Simulation summary

With RPBE on rescaled r2SCAN geometries, we obtain for an unsupported Ø 1.65 nm nanowire with [110] axial orientation, made of MoSi2 (space group I4/mmm) (modeled as a periodic Mo24Si48 cell of 72 atoms) a Fermi-level DOS per atom of 0.418 states/(eV atom).

Calculations on the gas-phase dissociative ionization e⁻ + Ti(OtBu)3 → Ti(OtBu)2 + OtBu⁺ (rearranged) + 2 e⁻ with r2SCAN-D4//ωB97X-D3(BJ) (remark: not checked against measurements) yield a thermochemical threshold at 0 K of 10.65 eV.

Calculations on selenium ad-atom on a free-standing single sheet of hexagonal BN with r2SCAN+rVV10 + SOC (remark: the conduction band edge is a weakly bound state; such values missed their lab check) yield a (0/-1) level's depth below the conduction band minimum of 2.07 eV.

Calculations on a 2-atom W cluster on Ru(0001) (lowest form found, unreacted with the surface) with DFT (PBEsol) (remark: the same calculation in r2SCAN+rVV10 missed its lab check) yield a binding energy per atom relative to isolated adatoms (positive = bound) of -0.11 eV, a reaction energy for cluster(N) → cluster(N−1) + isolated adatom, all adsorbed of -0.21 eV, a ΔE per atom relative to bulk metal of 1.59 eV and an E_b = (E_slab + n E_atom − E_cluster/slab)/n of 7.55 eV.

With scalar-relativistic LDA, we obtain for a pair of neutral Mo and Pb atoms in vacuum (lowest state found, impact parameter b = 0, vs. E_cm) (remark: not checked against measurements; lacks spin-orbit coupling, which matters here) a minimum internuclear distance at a collision energy of 1 eV of 2.032 Å, a minimum internuclear distance at a collision energy of 3 eV of 1.941 Å, a minimum internuclear distance at a collision energy of 10 eV of 1.769 Å, a minimum internuclear distance at a collision energy of 30 eV of 1.545 Å and a minimum internuclear distance at a collision energy of 100 eV of 1.251 Å.

With ωB97M-V//ωB97X-D3(BJ), we obtain for the fragmentation pathway [GeHBr3]⁺ → GeBr3 + [H]⁺ (gas phase) (remark: not checked against measurements) a dissociation energy (T = 0 K) of 6.39 eV.

Calculations on the gas-phase dissociative ionization e⁻ + Mo(C2Me2)(CO)4 → Mo(C2Me2)(CO)3 + CO⁺ + 2 e⁻ (C2Me2: 2-butyne) with PBE0-D3(BJ)//ωB97X-D3(BJ) (remark: not checked against measurements) yield a thermochemical threshold at 0 K of 15.75 eV.

With binary-encounter-Bethe (BEB) theory on Hartree-Fock orbitals with an ωB97M-V threshold, we obtain for gaseous GaH3(SMe2) (name: (dimethyl sulfide)trihydridogallium) (remark: not checked against measurements) a total electron ionization (EI) cross-section maximum of 13.3 Å² and an electron energy at which the ionization cross section peaks of 70 eV.

With DD-r2SCAN, we obtain for an arsenic substitutional on silicon (As_{Si}) in β-Si3N4 (space group P63/m) (total magnetic moment 0 μB for q = -1 and 1 μB for q = -2) (remark: it has rearranged away from the named sites; one charge is never the lowest (negative U)) a ΔQ (-1/-2) of 3.40 amu^½ Å and a largest single-atom relaxation between charge states -1 and -2 of 0.35 Å.

Calculations on the reaction SiH2Cl2(g) → SiHCl2* + H* (dissociative adsorption) at two neighbouring atoms of a step's edge (bare Si and bare Si) on 2×1-reconstructed Si(001) with unrebonded SB steps, otherwise H-terminated (4.73 nm² surface cell) with HSE06-D3(BJ)//r2SCAN+rVV10 (remark: r2SCAN+rVV10 missed its lab check on barriers; a spin crossing wasn't calculated) yield a ΔE‡ (from the adsorbed state) of 0.30 eV, a saddle-point energy relative to the separated reactants of -0.22 eV, a reverse barrier of 2.40 eV and an overall reaction barrier, maximum energy rise from any state to a subsequent state of 0.30 eV.

With r2SCAN + T-matrix and Boltzmann transport, we obtain for Mg on Ga's site in α-Ga2O3 (space group R-3c) (charge -1, no free-carrier scattering, averaged over directions) (remark: this method missed its lab check on dopants that give free carriers; the defect's scattering is probably a little low) a lattice thermal conductivity at 300 K for a defect concentration of 1 × 10¹⁷ cm⁻³ of 16.3 W m-1 K-1, a lattice thermal conductivity (LTC) with 1 × 10^18 defects/cm^3 at T = 300 K of 16.3 W m-1 K-1, a lattice thermal conductivity (LTC) with 1 × 10^19 defects/cm^3 at T = 300 K of 16.3 W m-1 K-1, a lattice thermal conductivity κ_L (300 K, 1e20 defects/cm³) of 15.8 W m-1 K-1 and a 300 K lattice thermal conductivity at a defect density of 1E21 cm-3 of 13.2 W m-1 K-1.

Calculations on polar orthorhombic (Pca21) ZrO2 with Ti on 6.25% of the cation sites ((001) film at -2% biaxial strain, one quasi-random Zr30Ti2O64 cell, uniform polarization reversal with the polar and spacer layers swapping roles) with DFT (PBEsol) (remark: the same calculation in r2SCAN+rVV10 missed its lab check; real films switch at far lower fields) yield a forward-switching intrinsic E_c, from the steepest gradient of the energy–polarization path of 11.7 MV/cm and an ideal coercive field from the steepest point of the switching energy profile, backward of 11.7 MV/cm.